compound  space group  case  functional  365 nm extinction ratio as a wire-grid polarizer [dB]  transmission of the wire grid at 365 nm [%]
Os2TaAl  Fm-3m  -  Meep, on r2SCAN  53.2  48
Bi12ZnO20  I23  -  Meep, on r2SCAN  5.2  88
CaV3O5  Cmcm  -  Meep, on r2SCAN+rVV10 with the gap of HSE06  6.2  82
Ga₄C₃  R3̄m  gap: own, wavelength: 365, period: 100, width: 30, height: 150  Meep, on r2SCAN  18.3  69
Bi₂ZnO₅  Pbca  -  Meep, on r2SCAN with the gap of HSE06  8.9  77
Sm₃Mg₄Ga₄  Immm  -  Meep, on r2SCAN  28.1  66
zincblende boron arsenide  -  -  Meep, on r2SCAN with the gap of HSE06  0.3  96
TiNiSb  F4̄3m  gap: HSE06, wavelength: 365, period: 100, width: 30, height: 150  Meep, on PBEsol  36.8  63
AlB2-type yttrium diboride  P6/mmm  -  Meep, on r2SCAN  23.2  67
Ba₂Ir₃O₈  C2/m  gap: own, wavelength: 365, period: 100, width: 30, height: 150  Meep, on r2SCAN with the gap of VASP's r2SCAN  7.1  81
SnVO₄  Cmmm  -  Meep, on r2SCAN+U with the gap of HSE06  1.5  93
NdRh2Pd4InB  P4mm  -  Meep, on r2SCAN  26.6  66